Crystal	Symmetry	Functional	Remark	Result
Y$_{2}$HfO$_{5}$	No. 62	r2SCAN	-	C44 87.0 GPa; C55 70.0 GPa; C66 85.6 GPa
iron(III) oxyfluoride	No. 31	r²SCAN+U	-	C44 107 GPa; C55 69.8 GPa; C66 60.2 GPa
ScRu3B4	Cmcm	r2SCAN	-	C44 142 GPa; C55 138 GPa; C66 204 GPa
Ni(NO$_{3}$)$_{2}$·4H$_{2}$O	No. 2	r²SCAN+U+rVV10	-	C24 13.3 GPa; C25 -0.1 GPa; C26 3.6 GPa; C34 3.3 GPa; C35 2.8 GPa; C36 3.4 GPa
Cu$_{4}$BiP$_{10}$	No. 160	r2SCAN	-	C11 151 GPa; C12 52.0 GPa; C13 45.0 GPa; C33 198 GPa; C44 54.8 GPa; C14 18.4 GPa
Sr(OH)Cl·4H$_{2}$O	No. 2	r²SCAN+rVV10	-	C11 69.5 GPa; C12 23.8 GPa; C13 30.6 GPa; C22 46.8 GPa; C23 20.0 GPa; C33 67.2 GPa
RbCr(C$_{2}$O$_{4}$)$_{2}$·2H$_{2}$O	No. 12	r²SCAN+U	-	C11 29.9 GPa; C12 16.4 GPa; C13 15.3 GPa; C22 56.7 GPa; C23 12.9 GPa; C33 43.0 GPa
Ca$_{8}$P$_{2}$N$_{3}$	No. 12	r2SCAN	-	C11 109 GPa; C12 20.6 GPa; C13 31.0 GPa; C22 83.2 GPa; C23 39.3 GPa; C33 88.5 GPa
FeIrAs$_{4}$	No. 10	r2SCAN	-	C46 -8.4 GPa
Ba$_{3}$(VO)$_{2}$(PO$_{4}$)$_{4}$	No. 2	r2SCAN	-	C45 4.3 GPa; C46 -0.5 GPa; C56 1.4 GPa
V4Cr2Al3C3	C2/c	r2SCAN	-	C46 -1.1 GPa
CrTaMoO$_{6}$	No. 15	r²SCAN+U	-	C46 -21.0 GPa
Y$_{8}$Pt$_{3}$Te$_{4}$Se	No. 166	r²SCAN+rVV10	-	C11 111 GPa; C12 41.6 GPa; C13 55.2 GPa; C33 107 GPa; C44 39.2 GPa; C14 -13.1 GPa
LaCoRuB$_{2}$	No. 119	r2SCAN	-	C11 287 GPa; C12 98.0 GPa; C13 67.8 GPa; C33 183 GPa; C44 38.1 GPa; C66 126 GPa
CuPtSe4	P2/m	r2SCAN	-	C44 28.8 GPa; C55 22.3 GPa; C66 39.0 GPa; C15 -2.1 GPa; C25 -15.2 GPa; C35 -9.9 GPa
Hf$_{3}$NbV$_{8}$	No. 160	r2SCAN	-	C11 129 GPa; C12 119 GPa; C13 99.5 GPa; C33 154 GPa; C44 2.2 GPa; C14 3.3 GPa
NiCu	No. 12	r2SCAN	-	C44 68.0 GPa; C55 82.1 GPa; C66 51.6 GPa; C15 32.4 GPa; C25 -21.9 GPa; C35 -14.1 GPa
Rh$_{4}$IrPt$_{4}$	No. 139	r2SCAN	-	C11 453 GPa; C12 186 GPa; C13 227 GPa; C33 421 GPa; C44 155 GPa; C66 106 GPa
Mn3Au5	P4/mmm	r2SCAN	-	C11 138 GPa; C12 126 GPa; C13 114 GPa; C33 182 GPa; C44 60.6 GPa; C66 84.0 GPa
C$_{32}$H$_{22}$Cd$_{2}$N$_{6}$O$_{14}$	No. 2	r²SCAN+rVV10	-	C44 7.1 GPa; C55 6.6 GPa; C66 9.4 GPa; C14 1.9 GPa; C15 -3.3 GPa; C16 -3.0 GPa
Sc3Au4Zn2Ga2	P-3m1	r2SCAN	elastically unstable	C11 180 GPa; C12 99.0 GPa; C13 72.5 GPa; C33 89.4 GPa; C44 -24.9 GPa; C14 -1.6 GPa
NdPt$_{2}$B	No. 180	r2SCAN	-	C11 229 GPa; C12 127 GPa; C13 121 GPa; C33 196 GPa; C44 42.6 GPa
CuSb$_{6}$O$_{8}$(SO$_{4}$)$_{2}$	No. 2	r²SCAN+rVV10	-	C24 -5.2 GPa; C25 3.5 GPa; C26 -7.3 GPa; C34 2.4 GPa; C35 -1.9 GPa; C36 3.3 GPa
LaMg$_{4}$Ga$_{3}$	No. 123	r2SCAN	-	C11 99.8 GPa; C12 32.7 GPa; C13 30.1 GPa; C33 103 GPa; C44 43.5 GPa; C66 39.6 GPa
Ba$_{2}$SnP$_{2}$	No. 14	r²SCAN+rVV10	-	C44 19.2 GPa; C55 20.9 GPa; C66 30.8 GPa; C15 2.3 GPa; C25 -9.7 GPa; C35 13.7 GPa
Ca$_{5}$CoO$_{6}$	No. 12	r²SCAN+U	-	C46 -4.6 GPa
dicadmium stannate	No. 55	r2SCAN	-	C44 59.3 GPa; C55 26.5 GPa; C66 65.2 GPa
Ca4AgGa3	Pmm2	r2SCAN	-	C11 40.5 GPa; C12 31.4 GPa; C13 28.9 GPa; C22 76.0 GPa; C23 28.9 GPa; C33 64.7 GPa
ZnAlVO$_{4}$	No. 74	r²SCAN+U	-	C44 92.7 GPa; C55 118 GPa; C66 61.0 GPa
C$_{20}$H$_{40}$CoN$_{4}$O$_{12}$	No. 2	r²SCAN+rVV10	-	C11 17.8 GPa; C12 8.6 GPa; C13 7.2 GPa; C22 24.4 GPa; C23 2.4 GPa; C33 50.6 GPa
C$_{18}$H$_{12}$Dy$_{2}$O$_{14}$	No. 2	r²SCAN+rVV10	-	C45 -3.3 GPa; C46 0.1 GPa; C56 -1.4 GPa
molybdenum(IV) fluoride	No. 1	r²SCAN+U+rVV10	-	C24 3.4 GPa; C25 -0.1 GPa; C26 -1.1 GPa; C34 0.0 GPa; C35 -2.4 GPa; C36 0.0 GPa